HSE06 hybrid DFT run on Cd5OTe4 (space group I-4m2) finished: calculated smallest direct gap = 1.263 eV